Simulation summary

compound & symmetry & system & functional & remark & result \\
\hline
Li2UBr6 & P-31c, trigonal & - & HSE06+D3(BJ) & not the ground state & total magnetic moment per atom 0.2 μ_B/atom \\
Co8Ni3 & C2/m, monoclinic & - & PET-OMat-S (machine-learned potential) & - & ΔHf 0.0 eV/atom \\
ZnGeN2 & R3m, rhombohedral & (11-20) face, t_film = 6.4 Å & r2SCAN & - & surface energy σ 1.3 J m-2 \\
RhAgCu5Al & Pmm2, orthorhombic & - & PBEsol & - & calculated band-gap energy 0.0 eV \\